PBEsol run on GeSi2O6 [C2, monoclinic], nitrogen substituting for oxygen (site 2 of 3), 16.7% N doping finished: theoretical widest gap near the Fermi level = 3.100 eV, theoretical gap between filled and empty levels = 0.706 eV
LDA run on calcium monosilicide, film with its surfaces parallel to the (100) planes, approximately 11 Å thick, with Y on the outermost Ca sites finished: work function = 3.94 eV
PBEsol run on InGaO3 [Cm] finished: theoretical widest gap near the Fermi level = 1.405 eV, theoretical gap between filled and empty levels = 1.405 eV [experiment: InGaO3 (β-Ga2O3 type, C2/m): band gap = 3.3 eV (approximate)]
GFN1-xTB (tight binding) run on Ga2Al4SbPAs4 [C222, orthorhombic] finished: shear modulus (Hill average) = 27.48 GPa, Young's modulus (Hill average) = 72.29 GPa, highest zone-centre vibration of the computed cell = 406.5 cm⁻¹, Poisson's ratio (Hill average) = 0.315, Vickers hardness (empirical estimate) = 4.150 GPa, longitudinal speed of sound in a polycrystal = 4.902 km/s
PBEsol+D3 run on NaCl-type barium selenide finished: shear modulus (Hill average) = 23.01 GPa, Young's modulus (Hill average) = 58.18 GPa, elastic constant C11 = 101.0 GPa, elastic constant C12 = 11.20 GPa, elastic constant C44 = 14.18 GPa, Poisson's ratio (Hill average) = 0.264
PBEsol run on HfTaNb2C4 [P4/mmm, tetragonal], titanium substituting for tantalum, 1 in every 4 substituted finished: substitution energy = -0.56 eV
PBEsol run on WGe2 [I4/mmm], (001) surface, 8.2 Å film finished: mean distance to the nearest neighbour = 2.668 Å, distance between the film's outermost nuclei = 6.843 Å, shortest distance between two atoms = 2.655 Å
HSE06@PBE run on AlIn2Ga3As6 [P31m], (10-10) surface, 18.4 Å film finished: theoretical smallest direct gap = 1.331 eV
r2SCANh run on NaPt2Se3 [P6_3mc, hexagonal], antimony substituting for selenium (site 2 of 2), 1 in every 12 substituted (remark: doubtful) finished: net spin moment of the cell = 0.000 μB, largest spin moment on one atom = 0.000 μB
PET-OMAD-S (machine-learned potential) run on NaScPd2 [P4/mmm, tetragonal] finished: elastic constant C44 = 29.69 GPa, Poisson's ratio (Hill average) = 0.306, longitudinal speed of sound in a polycrystal = 3.494 km/s, transverse speed of sound in a polycrystal = 1.847 km/s, elastic Debye temperature = 233.1 K
LDA run on SnGe [Pmma], In substituting for Sn, 25% In finished: density of states within about 0.4 eV of the Fermi level = 0.161 states/eV per atom
rev-vdW-DF2 run on Hf2TiSe6 [C2/m], neutral Ti-on-Hf antisite, 27-atom cell finished: density of states within about 0.4 eV of the Fermi level = 0.274 states/eV per atom